r2SCAN on r2SCAN+rVV10 geometries gives a freestanding (101)-oriented HfO2 thin film 6 cation layers thick, cut from the ferroelectric orthorhombic Pca2_1 phase (polar axis c, with 1 × (F⁻ added on the positive face and O replaced by F on the negative face) per 36 Å² cell) (remark: not checked against measurements) a surface energy σ (mean of both faces, relative to the crystal and free HF and H2O at 0 K) of 1.1 J/m², a total energy referenced to the monoclinic (P21/c) bulk crystal and isolated HF and H2O at T = 0 K of 486.4 meV per cation, an energy of the uncleaved crystal above the bulk monoclinic phase (space group P21/c) of 61.7 meV per cation, an E(modified film + released H2O) − E(bare film + consumed HF), per pair of charges added to the faces of -4.369 eV and a ΔE_vac (P+ surface minus P− surface) of -0.41 eV. HSE06 gives a Hg(Ga) center in ZnGaInO4 (P2/m, No. 10) (with its cations ordered, net spin 0 μB at charge +1 and 1 μB at charge 0) a transition level ε(+/0) measured from the VBM of 0.41 eV and a transition level ε(+/0) measured down from the CBM of 2.61 eV. RPBE//rev-vdW-DF2 predicts that the reaction cyclo[C(CH(CH3)2)CH2CH2CH(CH3)CHCH]* → cyclo[C(CH(CH3)2)CH2CH2C(CH3)CHCH]* + H* on Ru(10-11) (remark: not checked against measurements) has a Δ_rE for separately adsorbed species of -0.32 eV. scalar-relativistic MP2 predicts that an isolated Ti⁰–Zr⁰ atom pair (lowest electronic state found, head-on collision, by centre-of-mass energy) (remark: not checked against measurements; far from CCSD(T), as second order isn't enough) has a closest-approach distance at 10 eV of 1.430 Å and a closest-approach distance at 30 eV of 1.261 Å. PBEsol ΔSCF on r2SCAN+rVV10 geometries predicts that a Hf atom (bonded to 4 F, and to 2 N of the surface) of intact adsorbed HfF4 on amorphous Si3N4 with areal densities of 4.3 × 10¹⁴ NH2/cm² and 4.3 × 10¹⁴ NH/cm² (coverage 0.86 per nm²) (remark: its lab check passed, but had no case like this; one small patch, and a learned potential made the glass; the surface is metastable, as it has a lower form; its calibration, in a metal, may not carry over; less sure for a transition metal in a compound) has a Hf 4f7/2 BE (vs. E_vac of the adsorbate-free surface, one-point calibration to experiment) of 20.79 eV. HSE06 predicts that diffusion of the Si(Y)-V(Y) complex in cubic Y2O3 (path: the lowest for long-range travel, charge -2) (remark: a rival form or path lies close; not checked against measurements) has a lowest principal value of the migration dipole tensor, P_saddle − ⟨P_ground⟩ with the ground state averaged over its orientations (positive when it dilates the lattice) of -19.9 eV, a ΔP_2 (ΔP_1 ≤ ΔP_2 ≤ ΔP_3), principal values of the saddle-point elastic dipole minus the orientation-averaged ground-state dipole, positive = expansive of 0.3 eV and a largest principal value of the saddle-point elastic dipole tensor relative to the orientationally averaged ground-state dipole tensor (positive for lattice expansion) of 2.1 eV. HSE06 gives a P(Si) center in alpha-quartz SiO2 (P3221, No. 154) (charge 0, spin 1/2, about C2 symmetry, nucleus: O with 1 P at 1.59 Å and 1 Si at 1.63 Å, 1.59 Å from the atom with the most spin, mean of 2 alike) (remark: this charge is never the stable one) a p-orbital spin population in the atom's PAW sphere of 0.017 electrons. DD-RSH-CAM gives a Pt(W) center in 2H-WSe2 (P63/mmc, No. 194) (remark: spin-orbit coupling matters here, and is left out; not converged with the cell's size; less sure for a partly filled d or f shell) a transition level ε(+/0) measured from the VBM of 0.26 eV and a transition level ε(+/0) measured down from the CBM of 1.24 eV. PBEsol predicts that Ag2Ba (P6/mmm, No. 191) (r2SCAN structure) has an average Fermi velocity of 7.46 ×10⁵ m/s. r2SCAN-D4//ωB97X-D3(BJ) predicts that the vapor-phase oxidative addition (OA) step RhCl(CO) + SiH4 → RhH(SiH3)Cl(CO) (remark: the same calculation in ωB97M-V missed its lab check on activation energies) has an activation enthalpy at 298 K relative to the separated reactants on the triplet surface of 8.0 kJ/mol. r2SCAN+rVV10 predicts that a C atom (in C8H10O2Ru; bonded to 2 H, C and Ru; one of 2 alike) of the adsorbed product of the step Ru(dmbd)(CO)3 → Ru(dmbd)(CO)2* + CO* (dmbd = 2,3-dimethylbutadiene) on bare Al(111) surface (coverage 0.91 per nm²) (remark: the product may have lower forms) has a shortest C–H bond of 1.08 Å, a longest C–H bond length of 1.09 Å, a length of the C–C bond of 1.43 Å, a C–Ru bond length of 2.28 Å and a vertical offset Δz from the highest non-H atom of the pre-adsorption surface of 3.2 Å. ωB97M-V//ωB97X-D3(BJ) predicts that the gas-phase dissociative electron attachment e⁻ + nPrNH2 → CH3CH2CHNH2⁻ + H (parent molecule: propylamine) (remark: not checked against measurements) has a thermodynamic threshold (T = 0 K) of 4.20 eV.